First-principles data

| crystal | case | functional | remark | core-level C 1s binding-energy shift (relative to C bonded to 3 H and Si in gaseous SiMe3(OH)) [eV] |
|---|---|---|---|---|
| non-crystalline SiO₂ carrying 4.1 OH per nm² of surface | C atom (in a molecule with no bond to the surface; bonded to 3 H and Si; one of 3 alike) of intact adsorbed SiMe3(OH), θ = 0.69 nm⁻² | HSE06 ΔSCF on r2SCAN+rVV10 geometries | not checked against measurements; one small patch, and a learned potential made the glass; the surface is metastable, as it has a lower form | -0.44 |